DFT results

With r2SCAN meta-GGA, we obtain for HfTaCuGeSi2S (space group No. 129) a surface energy weighted by Wulff facet area fractions of 0.92 J m⁻², an area fraction of the dominant facet family in the Wulff shape of 60 %, a degree of flatness of the equilibrium particle shape of 3.4, an elongation of the crystal's equilibrium form of 1, a Wadell sphericity of the Wulff polyhedron of 0.74 and a formation energy of a 5 nm nanoparticle of -0.538 eV per atom.
With r2SCANh, we obtain for NaCaMnV2(PO4)3 (space group No. 15) a calculated lowest direct bandgap of 2.83 eV, a calculated density of 3.71 g/cm³ and an energy relative to competing phases of 9 meV/atom.
Calculations on Mg6CdMnGa8Al8O32 (space group No. 1) with PBE0 yield a calculated density of 4.82 g/cm³ and an energy relative to competing phases of 22 meV/atom.
Calculations on Ba26YO26N (space group No. 225) with r2SCAN0 yield a cell volume per atom of 20.8 Å³/atom.
With r2SCAN meta-GGA, we obtain for BaCaZn (space group No. 63) a cell volume per atom of 39.1 Å³/atom.
With a hydrogen-like model (on r2SCAN's band mass), we obtain for a Ca dopant on an In site in ordered InSb0.5P0.5 (space group No. 122) (remark: a hydrogen-like estimate) a distance of the deepest charge transition level from the closer band edge of 0.02 eV and an E_A − E_V for Ca of 0.02 eV.
With r2SCAN meta-GGA, we obtain for Sr3P2O(100) surface (space group No. 127) an ionization potential of 2.38 eV.
With r2SCAN meta-GGA, we obtain for La4Ga3IrO12 (space group No. 14) a magnetic moment of 0.00 μB per atom.
With r2SCAN meta-GGA, we obtain for NaHfTi2N4 (space group No. 160) a cell volume per atom of 11.1 Å³/atom.
Calculations on Ag2HgSnS4(101) surface (space group No. 121) with r2SCAN meta-GGA yield a specific surface energy of 0.32 J m⁻².
With r2SCAN meta-GGA, we obtain for CdRhO3 (space group No. 148) a highest magnetic moment on any atom of 0.46 μ_B, a magnetization of 0.19 T, a magnitude of the spin polarization at the Fermi level of 61 % and an energy change from FM to the most stable non-FM ordering of 5 meV per magnetic atom.
As measured, TiN (rock-salt (B1), Fm-3m) has a band gap of 0 eV (a metal, no gap). With r2SCAN meta-GGA, we obtain for rock-salt TiN (space group Fm-3m) (no spin) a calculated band gap E_g of 0.00 eV.
Calculations on BiIn2O2F5 (space group No. 36) with r2SCAN+rVV10 yield a calculated density of 7.27 g/cm³, an energy relative to competing phases of 54 meV/atom and a cohesion energy of 4.23 eV per atom.
Calculations on Zr3Ni5Pd4 (space group No. 12) with r2SCAN meta-GGA yield a magnetic moment of 0.00 μB per atom.
With r2SCAN meta-GGA, we obtain for the (111) surface of Mg3Pd4Si (space group P4/mmm) a specific surface energy of 1.17 J m⁻².
With r2SCAN meta-GGA, we obtain for NaHfO(AsO4) (space group Pna21) a B_0 of 38 GPa.